α-cristobalite SiO2(101) with 4.9 Si-CH3 per nm², etch step (*O)3Si(CH3) + HF(g) + HF(g) → (*O)2SiF(CH3) + *OH + HF(g) (HF breaking the Si-O back bond, with a second HF as the proton's relay), 1.63 nm² cell by rev-vdW-DF2//r2SCAN+rVV10 (remark: not checked against measurements; a better way to the gas may need less) -> energy required to desorb the volatile reaction product 0.17 eV
NH₂/NH-terminated a-Si₃N₄ (4.3 NH₂ nm⁻², 4.3 NH nm⁻²), etch step (*N)Si(OH)3 + H2O(g) → *NH + Si(OH)4(g) (H2O breaking the last Si-N back bond, with a neighbouring group of the surface as the proton's relay; once the site has reacted with 2 H2O), Si site with initial Si-O bond lengths of 1.63, 1.64 and 1.64 Å and Si-N of 1.71 Å, cleavage of the 1.71 Å bond, 1.16 nm² surface cell by rev-vdW-DF2//r2SCAN+rVV10 (remark: not checked against measurements; a better way to the gas may need less; its edge-sharing tetrahedra may be unusually reactive; one patch of a glass that a learned potential made; one site of one small amorphous model; the surface is metastable, as it has a lower form) -> energy required to desorb the volatile reaction product 1.12 eV
Si(110) surface with each topmost Si atom bonded to one H atom, etch step (*Si)(*SiH)2Si• + Br2(g) → (*Si)(*SiH)2SiBr + Br(g) (the dangling bond taking Br from Br2), 1.25 nm² surface cell by HSE06-D3(BJ)//r2SCAN+rVV10 with a ωB97M-V cluster correction (remark: not checked against measurements) -> energy required to desorb the volatile reaction product 0.32 eV